Co (P63/mmc), under a constant hydrostatic tension of 2 GPa, in tension along [0001], other stresses relaxed, stress and strain counted from the hydrostatic state
functional: GGA-PBEsol
remark: past the first instability in PBEsol
magnetic moment per 2-atom cell at 27.5% tensile strain: 3.51 Bohr magnetons
magnetic moment per 2-atom cell at 30% tensile strain: 3.52 Bohr magnetons
magnetic moment per 2-atom cell at 32.5% tensile strain: 3.54 Bohr magnetons

Mg3CdTe4 (P-43m), Ni on Mg's site, an ordered alloy
functional: r2SCAN+rVV10 with HSE06 band edges
remark: such peaks were too low in GaN; this method missed its lab check on levels
luminescence band maximum for radiative capture of a hole by the defect with charge -1: 1.64 eV

ordered Sc<sub>0.125</sub>Al<sub>0.875</sub>N (Cm), substitutional Ba impurity at the Al site, ordered compound, not a random alloy, Wyckoff site 2a, 4 × N at d<sub>avg</sub> = 1.91 Å
functional: HSE06 hybrid DFT
remark: a charge may not be stable; a lower state may be missing; a further charge may be stable; not checked against measurements
maximum stable charge state: 3 e

SiH<sub>3</sub>N(CH<sub>3</sub>)<sub>2</sub> on Mo<sub>3</sub>Si(110) with Si termination and an I precoverage of 5.9 per nm², supercell area of 1.35 nm²
functional: r2SCAN+rVV10//rev-vdW-DF2
remark: a rough estimate, and no saddle; the path's top lies elsewhere
energy cost of forcing the molecule through the layer, with respect to the gas: 1.00 eV

InGaZnO4 (P2/m), Mg on Zn's site next to interstitial F, with its cations ordered, net spin 2 μB at charge +1 and 1 μB at charge 0, in a metastable form at charge 0
functional: HISS
remark: the same atoms are lower as another defect; the spin is unsure
configuration coordinate displacement ΔQ for the +1/0 transition: 4.26 amu^½ Å
largest atomic displacement between the +1 and 0 charge states: 0.44 Å

reaction AlH3(N(CH3)3)* → AlH3* + N(CH3)3* on Al-terminated γ-TiAl(110) precovered with 3.7 CH3CH(CH3)O per nm², supercell area of 1.37 nm²
functional: RPBE//rev-vdW-DF2
remark: the layer rearranges into a higher form than its reference, and a lower one may exist; it may split as it lands; the search may have missed a lower arrangement of the layer; the barrier may be far too high, as the top wasn't joined to the reactant; no saddle, as the path falls straight to the products; the reactant is unbound in this method, so this means little
E<sub>max</sub>(proposed path) − E(adsorbed reactant): 0.47 eV

CH<sub>3</sub>C(CH<sub>2</sub>)NH<sub>2</sub>* dissociation to CH<sub>2</sub>C(CH<sub>2</sub>)NH<sub>2</sub>* and H* on NiSi(010) with mixed Ni/Si termination (indexed with b < a < c)
functional: harmonic transition-state theory on rev-vdW-DF2
remark: this method missed its lab check on barriers; a much lower path may exist
log10 of the rate constant of the forward reaction in s⁻¹ at 200 °C: -1.2
log10 of the rate constant of the forward reaction in s⁻¹ at 300 °C: 1.4
log10 of the rate constant of the forward reaction in s⁻¹ at 400 °C: 3.3
log10(k<sub>rev</sub>/s⁻¹) at 300 °C, per site at unit coverages: 2.3
log10 of the fraction of gas-phase collisions with the surface that lead to reaction at 300 °C: 0.0

a-GaZnO (Ga:Zn = 1:1), O atom (bonded to 1 Ga and 2 Zn; 3.72 Å from the defect) at interstitial H (charge -1; as H on metal; nearest metals Ga at 1.5 Å, Zn at 2.1 Å, Ga at 2.7 Å, Zn at 2.9 Å and Ga at 3.1 Å)
functional: r2SCAN meta-GGA
remark: not checked against measurements; a learned potential made the glass; usually not the lowest form at this charge; without the cell's charged background, about 0.2 eV higher per unit of positive charge; with the core hole its sign may differ
initial-state ΔBE(O 1s) vs. the O mean in the defect-free film: -0.64 eV
initial-state oxygen 1s core-electron binding energy minus that of the same atom without the defect: -0.11 eV

organosilicate glass (SiCOH) with one methyl group to each Si (modelled as Si22C22O33H66), reaction Si-O + CH3OH → Si-OCH3 + H-O of one molecule with one Si-O bond, at one 1.63 Å bond picked as typical, with the attacked Si bonded to 3 O and 1 C, and the leaving O to 2 Si at an angle of 148° to the bond
functional: transition-state theory on r2SCAN+rVV10
remark: not checked against measurements; the glass is a bond-switching model; no tunnelling or back reaction
log₁₀ A (pre-exponential factor A in s⁻¹, with zero-point correction, 900 °C): 12.0

bare Mo(110), band of the rock of CH3 bonded to Al (mixed with the rock of CH3 bonded to Al and Mo; the higher in wavenumber of 2 such; one mode per cell) at the reacting site after the step AlMe3 → AlMe2* + Me*, 1.1 nm² cell
functional: r2SCAN+rVV10
remark: the product may have lower forms
fraction of the band's vibrational character from the assigned motion: 70 %

SiO<sub>2</sub>(10-10) (α-quartz) hydroxylated with 7.6 vicinal silanols per nm², Cl atom (bonded to Al; accepting an H bond from O) of intact adsorbed AlMe2Cl, adsorbate coverage of 0.76 per nm²
functional: r2SCAN ΔSCF on r2SCAN+rVV10 geometries
remark: not checked against measurements
Cl 2p3/2 BE shift from gas-phase Al(CH3)2Cl Cl bonded to Al: -0.95 eV
initial-state part of the Cl 2p3/2 shift (relative to Cl bonded to Al in gaseous AlMe2Cl): -0.16 eV
final-state (screening) part of the Cl 2p3/2 shift (relative to Cl bonded to Al in gaseous AlMe2Cl): -0.79 eV

single Re adatom on clean RuAl(110)
functional: rev-vdW-DF2
remark: the same calculation in r2SCAN+rVV10 missed its lab check on metal adatoms
E<sub>ad</sub>, free-atom reference (negative for exothermic adsorption): -5.909 eV

second intermediate in the aqueous cleavage of the Ge-O bond of Ge(OH)3-OSiH3 (a cluster model of SiGe's oxide) by HF, 1 further explicit water, etchant at 1 mol/L, associative path; at this point: adduct
functional: B3LYP-D4/C-PCM
Ge–O(leaving group) distance: 2.027 Å
internuclear separation R(Ge–F) of the new bond: 1.840 Å
angle θ between the newly formed bond and the bond to the leaving group (LG): 178 °

In-Ga-Zn oxide (amorphous, 1:2:1 metal atomic ratio), O atom (bonded to 3 In and 1 Ga at 1.92 to 2.38 Å), pristine structure from quench run 8
functional: LAK on r2SCAN geometries
remark: such values missed their lab check; a learned potential made the glass
NQCC C_Q for ¹⁷O: 1.42 MHz

surface reaction SiH<sub>2</sub>I<sub>2</sub>_ad → SiHI<sub>2</sub>_ad + H_ad on Si-terminated WSi<sub>2</sub>(112) (tetragonal phase) in the presence of 14.5 coadsorbed F per nm², supercell area of 1.24 nm²
functional: RPBE//rev-vdW-DF2
remark: the layer has a lower arrangement that the search missed; the surface itself rearranges; counts from the reactant's rearranged layer; may include a further rebuilding of the surface; only an estimate, as no saddle converged
E<sub>TS</sub> relative to the gas-phase reactant: 2.53 eV
E<sub>TS</sub>(covered) − E<sub>TS</sub>(clean), both relative to the gas phase: 2.07 eV

Si(100)-(2×1), with one NH2 and one H on each dimer, and every NH2 on the same side of the row, Cl atom (in ClH2Si; bonded to Si; accepting an H bond from N) of the adsorbed product of the step N-H* + SiH2Cl2 → N-SiH2Cl* + HCl, coverage 0.85 per nm²
functional: r2SCAN ΔSCF on r2SCAN+rVV10 geometries
remark: its lab check passed, but had no case like this; the product may have lower forms
Cl 2p3/2 BE (vs. E<sub>vac</sub> of the adsorbate-free surface, one-point calibration to experiment): 204.22 eV